Simulation summary

orthorhombic B₂Ir₂Sm (space group Fddd) / r²SCAN / real part of the dielectric constant at a wavelength of 633 nm: 7.8 / imaginary part of the dielectric constant at a wavelength of 633 nm: 11
Zr5Ni4P4 (space group I4/m) / r²SCAN / real part of the dielectric constant at a wavelength of 633 nm: 2.8 / imaginary part of the dielectric constant at a wavelength of 633 nm: 19
monoclinic STeZr (space group C2/m) / r2SCAN+rVV10 / real part of the dielectric constant at a wavelength of 633 nm: 4.6 / imaginary part of the dielectric constant at a wavelength of 633 nm: 15
monoclinic Al₂GaPd₈ (space group C2/m) / r²SCAN / real part of the dielectric constant at a wavelength of 633 nm: -6.5 / imaginary part of the dielectric constant at a wavelength of 633 nm: 17
tetragonal ScY₄ (space group I4/mmm) / r²SCAN / real part of the dielectric constant at a wavelength of 633 nm: -0.99 / imaginary part of the dielectric constant at a wavelength of 633 nm: 15
Ag2ZnAl (space group Pmm2) / r²SCAN / real part of the dielectric constant at a wavelength of 633 nm: -20 / imaginary part of the dielectric constant at a wavelength of 633 nm: 18
Sr3Bi4 (space group Cmcm) / r2SCAN+rVV10 / real part of the dielectric constant at a wavelength of 633 nm: 1.7 / imaginary part of the dielectric constant at a wavelength of 633 nm: 22
hexagonal BaPd₄Si₂Sr (space group P6̄m2) / r²SCAN / real part of the dielectric constant at a wavelength of 633 nm: -5.1 / imaginary part of the dielectric constant at a wavelength of 633 nm: 8.6
orthorhombic Pt₂ScZr (space group Cmcm) / r²SCAN / real part of the dielectric constant at a wavelength of 633 nm: -3.3 / imaginary part of the dielectric constant at a wavelength of 633 nm: 17
Sc3GaCN (space group P-3m1) / r²SCAN / real part of the dielectric constant at a wavelength of 633 nm: -0.20 / imaginary part of the dielectric constant at a wavelength of 633 nm: 13
orthorhombic Ba₂Ga₃Sn (space group Fmmm) / r²SCAN / real part of the dielectric constant at a wavelength of 633 nm: 0.20 / imaginary part of the dielectric constant at a wavelength of 633 nm: 17
tetragonal TaZnZr₂ (space group P4/mmm) / r²SCAN / real part of the dielectric constant at a wavelength of 633 nm: 2.4 / imaginary part of the dielectric constant at a wavelength of 633 nm: 16
hexagonal NbPV (space group P6̄2m) / r²SCAN / real part of the dielectric constant at a wavelength of 633 nm: 0.90 / imaginary part of the dielectric constant at a wavelength of 633 nm: 35
tetragonal Mn₂MoTa₃ (space group P4/mmm) / r²SCAN / real part of the dielectric constant at a wavelength of 633 nm: 10 / imaginary part of the dielectric constant at a wavelength of 633 nm: 33
orthorhombic Cu₅InZn₇ (space group Imm2) / r²SCAN / real part of the dielectric constant at a wavelength of 633 nm: -33 / imaginary part of the dielectric constant at a wavelength of 633 nm: 26
Y2TiPt3Ge4 (space group P-4m2) / r²SCAN / real part of the dielectric constant at a wavelength of 633 nm: 1.4 / imaginary part of the dielectric constant at a wavelength of 633 nm: 18
tetragonal Ba₂Pd₃Sb₄Zn (space group P4̄m2) / r2SCAN+rVV10 / real part of the dielectric constant at a wavelength of 633 nm: -0.12 / imaginary part of the dielectric constant at a wavelength of 633 nm: 8.2
rhombohedral iridium(VI) oxide (space group R3̄c) / r²SCAN / real part of the dielectric constant at a wavelength of 633 nm: -0.51 / imaginary part of the dielectric constant at a wavelength of 633 nm: 8.2
rhombohedral MgSe₈Sr₃Y₃ (space group R3̄m) / r2SCAN+rVV10 / real part of the dielectric constant at a wavelength of 633 nm: 4.7 / imaginary part of the dielectric constant at a wavelength of 633 nm: 0.24
rhombohedral AlPd₂Sn₄ (space group R3̄m) / r²SCAN / real part of the dielectric constant at a wavelength of 633 nm: -9.7 / imaginary part of the dielectric constant at a wavelength of 633 nm: 35
monoclinic AsBi₂Sc₄Se (space group P2/m) / r²SCAN / real part of the dielectric constant at a wavelength of 633 nm: 8.8 / imaginary part of the dielectric constant at a wavelength of 633 nm: 12
rhombohedral Cu₂RuSc₄Zn (space group R3̄m) / r²SCAN / real part of the dielectric constant at a wavelength of 633 nm: 2.4 / imaginary part of the dielectric constant at a wavelength of 633 nm: 12
LaY2Pd (space group P4/mmm) / r²SCAN / real part of the dielectric constant at a wavelength of 633 nm: -6.2 / imaginary part of the dielectric constant at a wavelength of 633 nm: 18
tetragonal AgPd₃Sr₂Zn₄ (space group P4̄m2) / r²SCAN / real part of the dielectric constant at a wavelength of 633 nm: -13 / imaginary part of the dielectric constant at a wavelength of 633 nm: 12
Ba3Al2Ge4 (space group C2/m) / r²SCAN / real part of the dielectric constant at a wavelength of 633 nm: 13 / imaginary part of the dielectric constant at a wavelength of 633 nm: 17
cubic BRh₃U (space group Pm3̄m) / r²SCAN / real part of the dielectric constant at a wavelength of 633 nm: 6.7 / imaginary part of the dielectric constant at a wavelength of 633 nm: 24
tetragonal Al₂CoFe (space group P4/mmm) / r²SCAN / real part of the dielectric constant at a wavelength of 633 nm: 0.92 / imaginary part of the dielectric constant at a wavelength of 633 nm: 21
tetragonal GdOs₂Si₂ (space group I4/mmm) / r²SCAN / real part of the dielectric constant at a wavelength of 633 nm: 3.1 / imaginary part of the dielectric constant at a wavelength of 633 nm: 9.5
Nb2AlB6 (space group P6/mmm) / r²SCAN / real part of the dielectric constant at a wavelength of 633 nm: -1.9 / imaginary part of the dielectric constant at a wavelength of 633 nm: 25
monoclinic Au₂IrMg₈ (space group C2/m) / r²SCAN / real part of the dielectric constant at a wavelength of 633 nm: -8.9 / imaginary part of the dielectric constant at a wavelength of 633 nm: 13
tetragonal MgRh₂Zr (space group P4/mmm) / r²SCAN / real part of the dielectric constant at a wavelength of 633 nm: 0.52 / imaginary part of the dielectric constant at a wavelength of 633 nm: 20
CaRu2SiP (space group I4mm) / r²SCAN / real part of the dielectric constant at a wavelength of 633 nm: 7.5 / imaginary part of the dielectric constant at a wavelength of 633 nm: 17